Computed values

* ZnAs(010) [Pbca]/BiFeO3(11-20) [R3c] heterostructure: r2SCAN+rVV10 with HSE06 band edges VBO (ZnAs − BiFeO3) 2.20 eV, CBO (ZnAs − BiFeO3) -0.27 eV
* C(100) [Fd-3m]/SrSnO3(010) [Pnma] heterostructure: r2SCAN+rVV10 with HSE06 band edges VBO (C − SrSnO3) 1.50 eV, CBO (C − SrSnO3) 3.23 eV
* CaF2(111) [Fm-3m]/ZnS(0001)A [P6_3mc] [4H polytype] heterostructure: r2SCAN+rVV10 with HSE06 band edges VBO (CaF2 − ZnS) -4.48 eV, CBO (CaF2 − ZnS) 1.57 eV
* CuBr(100) [F-43m]/ZnSnAs2(100) [I-42d] heterostructure, coincidence cell 3: HSE06 (remark: not checked against measurements) VBO (CuBr − ZnSnAs2) 0.27 eV, CBO (CuBr − ZnSnAs2) 1.79 eV